Relaxed structures from a DFT study of these cases:
- a Se vacancy with added F near the interface of h-BN on monolayer WSe2
- a Se vacancy near the interface of h-BN on monolayer WSe2

They can include metastable forms and reference structures, such as a clean host or a free molecule. Learned potentials proposed many of the starting structures, and made any amorphous part.

A periodic cell (B84N84Se31W16, charge -1, net moment 1 μB), relaxed in HSE06+D3(BJ):
215
Lattice="13.1978 0 0 0 11.4296 0 0 0 16.7688" pbc="T T T"
Se 4.107 0.356 1.459
Se 0.815 0.338 1.604
Se 7.384 0.342 1.58
Se 10.691 0.346 1.622
Se 2.425 3.23 1.559
Se 5.7 3.203 1.585
Se 9.019 3.207 1.611
Se 12.317 3.227 1.605
Se 0.787 6.091 1.619
Se 4.076 6.073 1.598
Se 7.375 6.059 1.613
Se 10.678 6.077 1.623
Se 5.747 8.905 1.559
Se 9.034 8.926 1.621
Se 12.338 8.933 1.631
Se 2.43 8.985 1.61
W 3.999 2.172 3.163
W 7.348 2.242 3.232
W 0.795 2.269 3.226
W 2.438 5.109 3.248
W 5.71 5.107 3.242
W 4.09 7.997 3.228
W 5.658 10.811 3.153
W 2.566 10.94 3.213
W 10.676 2.26 3.258
W 9.022 5.111 3.263
W 12.337 5.127 3.262
W 0.799 7.999 3.268
W 7.369 7.974 3.254
W 10.683 7.979 3.273
W 9.021 10.829 3.256
W 12.355 10.837 3.269
Se 5.638 3.129 4.845
Se 7.273 0.332 4.855
Se 0.887 0.382 4.882
Se 10.679 0.356 4.907
Se 2.453 3.147 4.883
Se 8.997 3.192 4.892
Se 12.342 3.21 4.891
Se 0.805 6.074 4.905
Se 4.079 6.085 4.886
Se 7.353 6.057 4.9
Se 10.678 6.065 4.911
Se 9.014 8.933 4.908
Se 12.346 8.936 4.919
Se 2.498 9.033 4.874
Se 5.689 8.985 4.88
B 2.752 0.422 8.231
N 4.166 0.694 8.22
B 4.638 2.054 8.237
N 2.28 10.491 8.25
B 5.108 11.034 8.239
B 9.352 0.422 8.287
N 10.765 0.695 8.322
B 0.396 1.237 8.274
B 6.995 1.237 8.26
N 1.81 1.51 8.252
N 8.409 1.51 8.272
B 11.237 2.054 8.302
N 6.053 2.325 8.261
N 12.651 2.326 8.297
B 2.281 2.871 8.251
B 8.88 2.871 8.274
N 3.696 3.143 8.252
N 10.295 3.143 8.29
B 6.523 3.686 8.263
B 13.122 3.687 8.281
N 1.337 3.96 8.278
N 7.936 3.96 8.282
B 4.166 4.503 8.262
B 10.765 4.504 8.288
N 5.581 4.776 8.263
N 12.179 4.776 8.286
B 1.809 5.32 8.293
B 8.407 5.32 8.301
N 3.223 5.591 8.287
N 9.822 5.591 8.306
B 6.052 6.136 8.281
B 12.651 6.137 8.297
N 0.867 6.409 8.323
N 7.466 6.409 8.319
B 3.695 6.952 8.277
B 10.294 6.952 8.299
N 5.109 7.225 8.273
N 11.708 7.225 8.294
B 1.339 7.769 8.298
B 7.937 7.769 8.3
N 2.753 8.04 8.286
N 9.352 8.04 8.307
B 5.58 8.585 8.261
B 12.179 8.586 8.287
N 0.396 8.858 8.29
N 6.995 8.857 8.278
B 3.223 9.401 8.254
B 9.822 9.402 8.289
N 4.637 9.674 8.252
N 11.236 9.675 8.295
B 0.867 10.218 8.27
B 7.465 10.218 8.269
N 8.88 10.491 8.28
B 11.707 11.035 8.3
N 6.522 11.306 8.266
N 13.121 11.306 8.286
N 2.753 0.434 11.602
N 9.352 0.434 11.62
B 4.167 0.706 11.601
B 10.766 0.706 11.622
N 0.397 1.25 11.615
N 6.996 1.25 11.608
B 1.811 1.522 11.608
B 8.409 1.522 11.616
N 4.639 2.067 11.6
N 11.238 2.067 11.623
B 6.053 2.339 11.605
B 12.652 2.339 11.62
N 2.282 2.883 11.608
N 8.881 2.883 11.62
B 3.696 3.155 11.605
B 10.295 3.155 11.623
N 6.524 3.7 11.611
N 13.123 3.7 11.621
B 1.339 3.972 11.615
B 7.938 3.972 11.618
N 4.167 4.516 11.609
N 10.766 4.516 11.627
B 5.581 4.788 11.611
B 12.18 4.788 11.625
N 1.811 5.332 11.617
N 8.409 5.332 11.623
B 3.225 5.604 11.613
B 9.823 5.604 11.626
N 6.053 6.149 11.615
N 12.652 6.149 11.626
B 0.868 6.421 11.621
B 7.467 6.421 11.619
N 3.696 6.965 11.613
N 10.295 6.965 11.628
B 5.11 7.237 11.613
B 11.709 7.237 11.627
N 1.339 7.782 11.619
N 7.938 7.782 11.621
B 2.753 8.054 11.613
B 9.352 8.054 11.625
N 5.581 8.598 11.61
N 12.18 8.598 11.626
B 0.397 8.87 11.62
B 6.995 8.87 11.614
N 3.225 9.414 11.608
N 9.823 9.414 11.625
B 4.639 9.687 11.605
B 11.238 9.686 11.625
N 0.868 10.231 11.615
N 7.467 10.231 11.613
B 2.282 10.503 11.607
B 8.881 10.503 11.619
N 5.11 11.047 11.601
N 11.709 11.047 11.623
B 6.524 11.319 11.606
B 13.123 11.319 11.618
B 2.758 0.439 14.93
N 4.171 0.711 14.884
N 10.77 0.711 14.939
B 6.999 1.254 14.943
N 1.815 1.527 14.945
B 4.643 2.071 14.916
N 6.057 2.342 14.927
N 3.701 3.159 14.936
B 1.814 5.337 14.946
N 3.227 5.608 14.944
N 0.872 6.426 14.936
N 7.471 6.426 14.934
B 7.942 7.786 14.949
N 2.758 8.057 14.945
N 4.642 9.691 14.938
B 5.113 11.052 14.918
N 6.527 11.323 14.929
B 9.356 0.439 14.961
B 0.401 1.254 14.954
N 8.413 1.527 14.959
B 11.242 2.071 14.955
N 12.656 2.342 14.952
B 2.286 2.888 14.951
B 8.884 2.888 14.97
N 10.3 3.16 14.967
B 6.527 3.703 14.957
B 13.127 3.703 14.966
N 1.342 3.976 14.953
N 7.941 3.976 14.962
B 4.171 4.52 14.953
B 10.77 4.52 14.976
N 5.585 4.793 14.958
N 12.184 4.793 14.976
B 8.412 5.337 14.956
N 9.826 5.608 14.963
B 6.057 6.153 14.954
B 12.656 6.154 14.968
B 3.7 6.969 14.953
B 10.299 6.969 14.972
N 5.114 7.242 14.956
N 11.713 7.242 14.979
B 1.344 7.786 14.952
N 9.357 8.057 14.958
B 5.585 8.603 14.956
B 12.184 8.603 14.98
N 0.401 8.874 14.966
N 7 8.874 14.95
B 3.228 9.418 14.951
B 9.827 9.418 14.973
N 11.241 9.691 14.973
B 0.872 10.235 14.963
B 7.47 10.235 14.956
N 2.286 10.508 14.95
N 8.884 10.508 14.969
B 11.712 11.052 14.958
N 13.126 11.323 14.952

A periodic cell (B84N84Se31W16, charge -2), relaxed in HSE06+D3(BJ):
215
Lattice="13.1978 0 0 0 11.4296 0 0 0 16.7688" pbc="T T T"
Se 6.707 8.587 1.45
Se 11.603 0.034 1.605
Se 1.695 0.066 1.6
Se 5.012 0.053 1.575
Se 0.071 2.905 1.631
Se 3.389 2.919 1.629
Se 6.669 2.888 1.61
Se 9.962 2.866 1.618
Se 8.352 5.706 1.556
Se 11.636 5.741 1.622
Se 1.745 5.761 1.642
Se 5.036 5.836 1.644
Se 0.087 8.601 1.625
Se 3.376 8.61 1.594
Se 10.006 8.59 1.56
Se 8.251 11.418 1.627
W 8.299 7.641 3.113
W 6.715 4.811 3.234
W 5.109 7.885 3.227
W 6.496 10.354 3.203
W 3.353 10.538 3.228
W 9.96 10.466 3.228
W 5.028 1.93 3.263
W 8.298 1.919 3.252
W 11.61 1.931 3.267
W 1.729 1.956 3.267
W 0.085 4.807 3.278
W 3.397 4.826 3.275
W 9.971 4.787 3.252
W 1.747 7.673 3.276
W 11.617 7.651 3.252
W 0.06 10.522 3.256
Se 5.104 5.905 4.85
Se 8.209 11.338 4.829
Se 1.714 0.046 4.897
Se 11.58 0.012 4.895
Se 0.069 2.892 4.913
Se 3.397 2.903 4.915
Se 6.677 2.906 4.897
Se 9.942 2.872 4.907
Se 1.749 5.767 4.923
Se 8.3 5.833 4.869
Se 11.61 5.754 4.907
Se 0.066 8.616 4.907
Se 9.866 8.573 4.857
Se 3.439 8.675 4.92
Se 5.004 11.396 4.915
B 5.793 6.229 8.248
N 7.207 6.501 8.249
B 7.679 7.862 8.234
B 5.322 8.679 8.233
N 6.736 8.951 8.222
B 7.209 10.311 8.238
B 2.495 0.514 8.289
B 9.093 0.514 8.262
N 3.907 0.787 8.292
N 10.507 0.787 8.286
B 0.138 1.331 8.293
B 6.736 1.331 8.264
N 1.552 1.604 8.297
N 8.151 1.603 8.268
B 4.379 2.147 8.3
B 10.977 2.148 8.302
N 5.793 2.418 8.294
N 12.392 2.419 8.312
B 2.024 2.964 8.303
B 8.622 2.964 8.281
N 3.437 3.237 8.333
N 10.036 3.237 8.325
B 6.265 3.779 8.275
B 12.864 3.78 8.301
N 1.081 4.053 8.301
N 7.68 4.052 8.275
B 3.909 4.596 8.301
B 10.507 4.596 8.302
N 5.323 4.867 8.288
N 11.922 4.867 8.313
B 1.552 5.414 8.29
B 8.151 5.413 8.255
N 2.967 5.685 8.298
N 9.566 5.685 8.281
B 12.392 6.229 8.29
N 0.608 6.502 8.301
B 3.437 7.046 8.275
B 10.036 7.046 8.268
N 4.851 7.318 8.255
N 11.45 7.319 8.285
B 1.08 7.863 8.305
N 2.493 8.133 8.299
N 9.092 8.133 8.267
B 11.922 8.679 8.289
N 0.138 8.952 8.331
B 2.966 9.494 8.28
B 9.565 9.494 8.259
N 4.38 9.768 8.263
N 10.979 9.767 8.277
B 0.61 10.311 8.307
N 2.024 10.583 8.308
N 8.623 10.582 8.267
B 4.851 11.128 8.256
B 11.45 11.128 8.275
N 6.266 11.4 8.26
N 12.865 11.4 8.298
N 2.496 0.526 11.626
N 9.095 0.526 11.614
B 3.91 0.798 11.62
B 10.509 0.798 11.62
N 0.139 1.342 11.631
N 6.738 1.342 11.613
B 1.553 1.614 11.63
B 8.152 1.614 11.614
N 4.381 2.159 11.623
N 10.98 2.158 11.626
B 5.795 2.431 11.617
B 12.394 2.431 11.63
N 2.025 2.975 11.632
N 8.623 2.975 11.618
B 3.439 3.247 11.626
B 10.037 3.247 11.622
N 6.267 3.791 11.617
N 12.866 3.791 11.632
B 1.082 4.064 11.632
B 7.681 4.064 11.615
N 3.91 4.608 11.624
N 10.509 4.608 11.623
B 5.324 4.88 11.617
B 11.923 4.88 11.627
N 1.553 5.424 11.63
N 8.152 5.424 11.612
B 2.967 5.696 11.624
B 9.566 5.696 11.616
N 5.795 6.241 11.61
N 12.394 6.241 11.627
B 0.611 6.513 11.628
B 7.21 6.513 11.607
N 3.439 7.057 11.619
N 10.038 7.057 11.614
B 4.853 7.329 11.611
B 11.451 7.329 11.621
N 1.082 7.873 11.627
N 7.681 7.873 11.602
B 2.496 8.146 11.621
B 9.095 8.146 11.607
N 5.324 8.69 11.605
N 11.923 8.69 11.622
B 0.139 8.962 11.625
B 6.738 8.962 11.603
N 2.967 9.506 11.619
N 9.566 9.506 11.609
B 4.381 9.778 11.611
B 10.98 9.778 11.618
N 0.611 10.323 11.627
N 7.21 10.323 11.603
B 2.025 10.595 11.624
B 8.623 10.595 11.608
N 4.853 11.139 11.613
N 11.452 11.139 11.623
B 6.267 11.411 11.609
B 12.866 11.411 11.627
N 3.443 3.252 14.94
N 10.042 3.252 14.935
N 5.329 4.883 14.948
N 9.572 5.7 14.948
N 7.213 6.517 14.941
B 7.684 7.878 14.921
N 2.5 8.149 14.949
N 9.098 8.149 14.927
B 5.33 8.694 14.934
N 0.144 8.967 14.936
N 6.743 8.967 14.88
B 9.571 9.509 14.946
N 4.387 9.782 14.946
B 7.215 10.326 14.922
N 8.629 10.597 14.928
N 6.272 11.415 14.941
B 2.501 0.529 14.971
B 9.099 0.529 14.965
N 3.914 0.802 14.956
N 10.513 0.802 14.964
B 0.144 1.346 14.979
B 6.743 1.346 14.963
N 1.558 1.619 14.976
N 8.157 1.619 14.964
B 4.385 2.163 14.955
B 10.983 2.163 14.961
N 5.799 2.434 14.95
N 12.398 2.434 14.964
B 2.03 2.98 14.974
B 8.628 2.979 14.962
B 6.271 3.795 14.963
B 12.87 3.795 14.976
N 1.087 4.068 14.98
N 7.686 4.068 14.96
B 3.916 4.612 14.959
B 10.514 4.612 14.952
N 11.928 4.883 14.956
B 1.559 5.429 14.986
B 8.157 5.429 14.963
N 2.973 5.7 14.968
B 5.8 6.244 14.959
B 12.398 6.244 14.976
N 0.615 6.517 14.973
B 3.444 7.061 14.967
B 10.042 7.061 14.957
N 4.858 7.334 14.95
N 11.456 7.334 14.966
B 1.086 7.878 14.959
B 11.928 8.694 14.961
B 2.973 9.509 14.958
N 10.985 9.783 14.956
B 0.616 10.326 14.956
N 2.03 10.598 14.951
B 4.858 11.143 14.959
B 11.456 11.143 14.974
N 12.871 11.415 14.965

A periodic cell (B84N84Se31W16, charge -2), relaxed in HSE06+D3(BJ):
215
Lattice="13.1978 0 0 0 11.4296 0 0 0 16.7688" pbc="T T T"
Se 4.084 0.456 1.451
Se 0.753 0.48 1.594
Se 7.382 0.46 1.562
Se 10.662 0.472 1.626
Se 5.63 3.287 1.627
Se 8.982 3.334 1.607
Se 2.392 3.35 1.578
Se 12.272 3.365 1.601
Se 0.766 6.218 1.63
Se 4.046 6.186 1.611
Se 7.339 6.167 1.619
Se 10.646 6.204 1.632
Se 5.731 9.004 1.557
Se 9.015 9.04 1.622
Se 2.416 9.134 1.646
Se 12.322 9.06 1.643
W 5.675 10.939 3.114
W 3.878 2.221 3.205
W 7.339 2.337 3.23
W 0.731 2.406 3.229
W 4.095 8.108 3.234
W 2.486 11.185 3.228
W 10.637 2.392 3.257
W 2.406 5.229 3.264
W 5.676 5.218 3.253
W 8.988 5.231 3.268
W 12.304 5.255 3.268
W 0.776 8.124 3.276
W 7.351 8.087 3.253
W 10.661 8.107 3.279
W 8.995 10.95 3.253
W 12.323 10.973 3.276
Se 5.589 3.209 4.832
Se 2.484 9.203 4.85
Se 7.243 0.443 4.858
Se 0.816 0.545 4.921
Se 10.641 0.487 4.907
Se 2.384 3.264 4.915
Se 8.96 3.311 4.896
Se 12.291 3.345 4.898
Se 0.774 6.202 4.916
Se 4.054 6.204 4.898
Se 7.32 6.173 4.907
Se 10.644 6.192 4.914
Se 5.68 9.131 4.87
Se 8.989 9.053 4.908
Se 12.328 9.066 4.923
B 2.76 0.389 8.235
N 4.175 0.661 8.221
B 4.647 2.021 8.232
B 5.117 11.001 8.235
B 9.36 0.389 8.292
N 10.774 0.661 8.334
B 0.404 1.204 8.277
B 7.003 1.203 8.254
N 1.818 1.478 8.262
N 8.418 1.477 8.277
B 11.246 2.021 8.306
N 6.061 2.292 8.259
N 12.659 2.292 8.304
B 2.289 2.838 8.257
B 8.888 2.838 8.276
N 3.704 3.11 8.257
N 10.303 3.11 8.297
B 6.531 3.653 8.262
B 13.13 3.654 8.291
N 1.345 3.927 8.297
N 7.944 3.926 8.29
B 4.174 4.47 8.263
B 10.773 4.47 8.295
N 5.589 4.743 8.269
N 12.187 4.743 8.302
B 1.817 5.287 8.304
B 8.415 5.287 8.306
N 3.231 5.558 8.294
N 9.83 5.558 8.313
B 6.06 6.103 8.284
B 12.66 6.104 8.308
N 0.875 6.376 8.338
N 7.474 6.376 8.328
B 3.703 6.919 8.274
B 10.302 6.919 8.3
N 5.118 7.191 8.277
N 11.717 7.192 8.304
B 1.347 7.735 8.3
B 7.945 7.735 8.301
N 2.761 8.007 8.284
N 9.36 8.007 8.309
B 5.588 8.553 8.257
B 12.188 8.553 8.292
N 0.405 8.824 8.297
N 7.004 8.824 8.28
B 3.231 9.368 8.25
B 9.83 9.368 8.292
N 4.644 9.641 8.254
N 11.244 9.641 8.307
B 0.875 10.185 8.276
B 7.474 10.185 8.268
N 2.288 10.458 8.259
N 8.888 10.458 8.289
B 11.716 11.002 8.308
N 6.53 11.272 8.265
N 13.129 11.273 8.298
N 2.762 0.4 11.604
N 9.361 0.4 11.623
B 4.176 0.672 11.602
B 10.775 0.672 11.626
N 0.406 1.217 11.619
N 7.005 1.217 11.609
B 1.82 1.489 11.611
B 8.418 1.489 11.618
N 4.648 2.033 11.601
N 11.247 2.033 11.628
B 6.062 2.305 11.607
B 12.661 2.305 11.625
N 2.291 2.849 11.612
N 8.89 2.849 11.623
B 3.705 3.122 11.608
B 10.304 3.122 11.628
N 6.533 3.666 11.613
N 13.132 3.666 11.627
B 1.349 3.938 11.621
B 7.947 3.938 11.621
N 4.176 4.482 11.613
N 10.775 4.482 11.632
B 5.59 4.754 11.615
B 12.19 4.754 11.632
N 1.82 5.299 11.623
N 8.419 5.299 11.627
B 3.234 5.571 11.618
B 9.832 5.571 11.632
N 6.062 6.115 11.619
N 12.661 6.115 11.633
B 0.877 6.387 11.627
B 7.476 6.387 11.623
N 3.705 6.932 11.617
N 10.304 6.931 11.634
B 5.119 7.204 11.616
B 11.718 7.204 11.634
N 1.348 7.748 11.625
N 7.947 7.748 11.624
B 2.763 8.02 11.617
B 9.361 8.02 11.629
N 5.59 8.564 11.612
N 12.189 8.564 11.632
B 0.406 8.836 11.626
B 7.004 8.837 11.616
N 3.234 9.381 11.61
N 9.833 9.381 11.629
B 4.648 9.653 11.607
B 11.247 9.653 11.63
N 0.877 10.197 11.62
N 7.476 10.197 11.614
B 2.291 10.469 11.61
B 8.89 10.469 11.622
N 5.119 11.014 11.601
N 11.718 11.013 11.628
B 6.533 11.286 11.607
B 13.132 11.286 11.622
B 2.769 0.406 14.93
N 4.182 0.678 14.876
N 10.78 0.678 14.934
B 7.009 1.221 14.948
N 1.825 1.494 14.945
B 4.653 2.037 14.923
N 6.067 2.309 14.933
N 3.711 3.126 14.942
N 0.882 6.393 14.938
N 7.481 6.393 14.933
N 4.652 9.659 14.937
N 2.296 10.475 14.947
B 5.123 11.019 14.918
N 6.537 11.29 14.927
B 9.366 0.406 14.96
B 0.411 1.221 14.961
N 8.424 1.495 14.955
B 11.252 2.038 14.959
N 12.666 2.309 14.957
B 2.296 2.855 14.957
B 8.895 2.855 14.973
N 10.31 3.127 14.967
B 6.537 3.67 14.965
B 13.137 3.671 14.971
N 1.352 3.944 14.952
N 7.951 3.944 14.96
B 4.181 4.487 14.963
B 10.78 4.487 14.98
N 5.595 4.76 14.961
N 12.194 4.761 14.974
B 1.824 5.304 14.952
B 8.422 5.304 14.96
N 3.238 5.575 14.951
N 9.836 5.575 14.966
B 6.067 6.121 14.96
B 12.667 6.121 14.973
B 3.71 6.936 14.966
B 10.309 6.936 14.98
N 5.124 7.209 14.961
N 11.723 7.209 14.981
B 1.354 7.753 14.962
B 7.952 7.753 14.956
N 2.768 8.024 14.954
N 9.367 8.024 14.963
B 5.595 8.57 14.963
B 12.195 8.57 14.986
N 0.411 8.842 14.971
N 7.011 8.842 14.951
B 3.238 9.386 14.958
B 9.837 9.386 14.977
N 11.251 9.659 14.971
B 0.883 10.203 14.967
B 7.48 10.203 14.958
N 8.895 10.475 14.965
B 11.722 11.019 14.958
N 13.136 11.29 14.95

A periodic cell (B84N84Se31W16, charge +1, net moment 1 μB), relaxed in HSE06+D3(BJ):
215
Lattice="13.1978 0 0 0 11.4296 0 0 0 16.7688" pbc="T T T"
Se 4.198 0.471 1.438
Se 0.92 0.441 1.584
Se 7.473 0.442 1.613
Se 10.813 0.463 1.604
Se 2.582 3.32 1.57
Se 5.819 3.328 1.58
Se 9.149 3.327 1.606
Se 12.454 3.329 1.602
Se 0.913 6.191 1.616
Se 4.196 6.191 1.596
Se 7.493 6.174 1.604
Se 10.803 6.187 1.615
Se 9.14 9.044 1.64
Se 12.452 9.033 1.616
Se 2.542 9.075 1.582
Se 5.857 9.08 1.614
W 4.201 2.257 3.174
W 0.937 2.36 3.222
W 7.471 2.363 3.229
W 2.572 5.216 3.248
W 5.829 5.233 3.25
W 4.198 8.117 3.232
W 2.662 11.006 3.179
W 5.701 11.033 3.22
W 10.801 2.367 3.254
W 9.148 5.234 3.261
W 12.46 5.23 3.257
W 0.917 8.11 3.261
W 7.485 8.052 3.27
W 10.802 8.088 3.274
W 12.463 10.933 3.26
W 9.178 10.973 3.271
Se 1.004 0.467 4.863
Se 7.404 0.472 4.872
Se 10.825 0.48 4.921
Se 2.606 3.242 4.864
Se 5.792 3.255 4.863
Se 9.13 3.311 4.891
Se 12.48 3.312 4.887
Se 0.927 6.179 4.9
Se 4.194 6.201 4.897
Se 7.478 6.155 4.919
Se 10.807 6.172 4.914
Se 9.137 9.046 4.905
Se 12.466 9.041 4.92
Se 2.601 9.134 4.875
Se 5.801 9.124 4.872
B 2.723 0.396 8.224
N 4.136 0.668 8.206
N 1.78 1.485 8.236
B 4.608 2.028 8.231
N 6.023 2.3 8.246
B 2.251 2.845 8.245
N 3.666 3.117 8.24
B 3.193 9.376 8.246
N 4.607 9.648 8.235
N 2.251 10.465 8.235
B 5.079 11.009 8.228
N 6.493 11.28 8.242
B 9.322 0.396 8.284
N 10.735 0.668 8.308
B 0.366 1.212 8.262
B 6.965 1.212 8.252
N 8.379 1.485 8.261
B 11.208 2.028 8.295
N 12.621 2.3 8.277
B 8.851 2.845 8.273
N 10.265 3.117 8.279
B 6.493 3.661 8.26
B 13.092 3.661 8.271
N 1.308 3.934 8.257
N 7.907 3.934 8.269
B 4.136 4.478 8.254
B 10.736 4.478 8.28
N 5.551 4.75 8.252
N 12.149 4.75 8.271
B 1.779 5.294 8.28
B 8.378 5.294 8.293
N 3.193 5.566 8.264
N 9.792 5.566 8.283
B 6.022 6.111 8.279
B 12.622 6.111 8.292
N 0.837 6.383 8.307
N 7.436 6.383 8.306
B 3.665 6.926 8.267
B 10.264 6.926 8.288
N 5.08 7.199 8.262
N 11.679 7.199 8.282
B 1.309 7.743 8.289
B 7.908 7.743 8.293
N 2.722 8.014 8.266
N 9.322 8.014 8.286
B 5.551 8.56 8.258
B 12.15 8.56 8.283
N 0.367 8.832 8.277
N 6.965 8.831 8.263
B 9.793 9.376 8.281
N 11.206 9.649 8.278
B 0.837 10.192 8.261
B 7.436 10.192 8.261
N 8.85 10.465 8.267
B 11.678 11.009 8.289
N 13.091 11.281 8.262
N 2.719 0.402 11.6
N 9.317 0.402 11.621
B 4.133 0.674 11.6
B 10.732 0.674 11.622
N 0.362 1.218 11.612
N 6.961 1.218 11.609
B 1.776 1.491 11.605
B 8.375 1.491 11.617
N 4.604 2.035 11.6
N 11.203 2.035 11.622
B 6.018 2.307 11.606
B 12.617 2.307 11.618
N 2.247 2.851 11.606
N 8.846 2.851 11.621
B 3.661 3.123 11.604
B 10.26 3.123 11.624
N 6.489 3.668 11.612
N 13.088 3.668 11.619
B 1.305 3.94 11.613
B 7.904 3.94 11.619
N 4.133 4.484 11.608
N 10.732 4.484 11.627
B 5.547 4.756 11.612
B 12.146 4.756 11.624
N 1.776 5.301 11.615
N 8.375 5.3 11.624
B 3.19 5.573 11.612
B 9.789 5.573 11.627
N 6.018 6.117 11.616
N 12.617 6.117 11.625
B 0.833 6.389 11.62
B 7.432 6.389 11.621
N 3.661 6.933 11.612
N 10.26 6.933 11.629
B 5.075 7.206 11.613
B 11.674 7.206 11.627
N 1.305 7.75 11.618
N 7.904 7.75 11.622
B 2.719 8.022 11.612
B 9.317 8.022 11.626
N 5.547 8.566 11.611
N 12.146 8.566 11.625
B 0.362 8.838 11.619
B 6.961 8.838 11.616
N 3.19 9.383 11.607
N 9.789 9.383 11.625
B 4.604 9.655 11.605
B 11.203 9.655 11.625
N 0.833 10.199 11.613
N 7.432 10.199 11.614
B 2.247 10.471 11.606
B 8.846 10.471 11.62
N 5.075 11.015 11.601
N 11.674 11.015 11.622
B 6.489 11.287 11.607
B 13.088 11.287 11.616
B 2.719 0.402 14.927
N 4.132 0.674 14.895
B 4.604 2.034 14.919
N 6.018 2.305 14.946
N 3.662 3.122 14.945
N 0.833 6.388 14.947
B 5.074 11.015 14.928
B 9.318 0.402 14.969
N 10.731 0.674 14.953
B 0.362 1.217 14.958
B 6.96 1.218 14.957
N 1.776 1.49 14.95
N 8.375 1.49 14.979
B 11.203 2.034 14.96
N 12.617 2.305 14.966
B 2.247 2.851 14.95
B 8.846 2.851 14.976
N 10.261 3.123 14.979
B 6.489 3.667 14.963
B 13.088 3.667 14.971
N 1.304 3.939 14.968
N 7.903 3.939 14.979
B 4.132 4.483 14.959
B 10.732 4.483 14.983
N 5.547 4.756 14.971
N 12.146 4.756 14.987
B 1.775 5.3 14.956
B 8.374 5.3 14.968
N 3.189 5.571 14.966
N 9.788 5.571 14.987
B 6.018 6.117 14.961
B 12.617 6.117 14.97
N 7.432 6.389 14.952
B 3.661 6.932 14.963
B 10.261 6.932 14.984
N 5.076 7.205 14.972
N 11.675 7.205 14.988
B 1.305 7.748 14.954
B 7.904 7.749 14.964
N 2.719 8.02 14.96
N 9.318 8.02 14.983
B 5.547 8.566 14.964
B 12.146 8.566 14.981
N 0.363 8.837 14.973
N 6.961 8.837 14.972
B 3.19 9.381 14.954
B 9.789 9.381 14.985
N 4.603 9.654 14.956
N 11.202 9.654 14.988
B 0.833 10.198 14.964
B 7.432 10.198 14.971
N 2.247 10.471 14.958
N 8.846 10.471 14.988
B 11.673 11.015 14.964
N 6.488 11.286 14.958
N 13.088 11.286 14.968
